{"compound": "KNaH4N2", "space_group": "Pm", "method": "SCAN+rVV10", "remark": "doubtful: the cell isn't fully relaxed", "average electron effective mass [mₑ]": 0.44}
{"compound": "MgZnCd2Te2Se2", "space_group": "Cm", "method": "DFT (PBEsol)", "average electron effective mass [mₑ]": 0.09}
{"compound": "Li3NbSeTe3", "space_group": "R3m", "method": "AM05", "remark": "doubtful: the gap is so narrow that the bands may be inverted", "average electron effective mass [mₑ]": 0.62}
{"compound": "AgGaSTe", "space_group": "Cc", "method": "HSE06 hybrid DFT", "average electron effective mass [mₑ]": 0.14}
{"compound": "Ge2BiInSe5", "space_group": "Cm", "method": "r2SCAN meta-GGA", "average electron effective mass [mₑ]": 0.93}
{"compound": "In2Al2PSb2As", "space_group": "C2", "method": "DFT-LDA", "average electron effective mass [mₑ]": 0.07}
{"compound": "NiPtBr6", "space_group": "R-3", "method": "r2SCAN meta-GGA", "remark": "not the ground state", "average electron effective mass [mₑ]": 1.30}
{"compound": "MgZn3Se3Te", "space_group": "P3m1", "method": "mBJ", "average electron effective mass [mₑ]": 0.21}